Simulation summary

The reaction O-Zr(MeCp)2(OMe)* + O3 → O-Zr(MeCp)(OMe)(MeCpO3)* (oxidant's insertion; following O-H* + Zr(MeCp)2Me(OMe) → O-Zr(MeCp)2(OMe)* + CH4; the grafted Zr is bonded to one O of the surface) on α-cristobalite SiO2(101) with 4.9 single silanols per nm² (1.63 nm² cell) was studied in r²SCAN+rVV10 (remark: not checked against measurements; one determinant describes ozone poorly), where its activation barrier (from the adsorbed state) equals 0.08 eV, its transition-state energy (relative to the separated reactants) equals -0.60 eV, its reverse barrier equals 0.45 eV and its overall barrier (largest rise from any state to a later one) equals 0.08 eV.